Computed values

Task: estimate the PBE result for monoclinic Y$_{2}$CdZrO$_{6}$ (space group P2$_{1}$/c) (-1.5% strain applied along the [100] axis).
Answer: strain energy 0.451 meV atom⁻¹ and axial stress under uniaxial loading (tensile positive) -0.529 GPa

Task: estimate the MACE-MPA-0 (machine-learned potential) result for trigonal SnSiC$_{2}$ (space group P3m1) (remark: without LO-TO splitting).
Answer: highest phonon wavenumber at q = 0 (without LO–TO splitting) 763 cm⁻¹

Q: What does PBEsol give for tetragonal Co$_{2}$GeSi (space group P4/mmm) (8 GPa)?
A: The density of states within about 0.2 eV of the Fermi energy is 0.582 states/eV per atom, the spin polarization near the Fermi level is -6.62 % and the maximum atom-resolved spin moment is 0.446 Bohr magnetons.

Task: estimate the r2SCAN result for SrBiNO2 (space group I4/mcm) (at 7.5 GPa) (remark: doubtful).
Answer: density of states within about 0.2 eV of the Fermi energy 0.261 states/eV per atom

Task: estimate the PBE result for tetragonal ZnO (space group P4$_{2}$/mnm).
Answer: lowest optical phonon frequency at Γ (imaginary shown as negative) 54.36 cm⁻¹

Q: What does BLYP give for trigonal InGaAlSb$_{3}$ (space group P3m1)?
A: The formation energy per atom is -0.3 eV/atom.

Q: What does WC give for monoclinic Cd$_{2}$Sn$_{2}$S$_{3}$Se (space group Cm)?
A: The calculated VBM–CBM gap is 0.2 eV.

Q: What does SCAN give for monoclinic Cd$_{4}$Se$_{3}$Te (space group Cm) ([010], [100] shear strain component = +1.12%)?
A: The calculated VBM–CBM gap is 0.7 eV.

Q: What does PET-MAD-S 1.6 (machine-learned potential) give for orthorhombic Cu$_{3}$Ni$_{3}$In$_{2}$Sb$_{2}$ (space group Pmm2) (-2.4% biaxial strain parallel to (001))?
A: The strain energy is 10.25 meV atom⁻¹ and the half-trace of the in-plane stress tensor (compression negative) is -4.276 GPa.

Task: estimate the revPBE result for MgSnAs2 (space group P3m1).
Answer: formation energy per atom -0.3 eV/atom

Q: What does PBEsol give for an isolated sheet of BiSbSe$_{2}$Te (both in-plane lattice constants changed by +1%)?
A: The strain energy is 1.263 meV atom⁻¹ and the average in-plane stress (tensile positive) is 0.786 N/m.

Task: estimate the PBE+U result for monoclinic Li$_{5}$Fe$_{2}$Ni$_{5}$O$_{12}$ (space group C2).
Answer: maximum atom-resolved spin moment 4.230 Bohr magnetons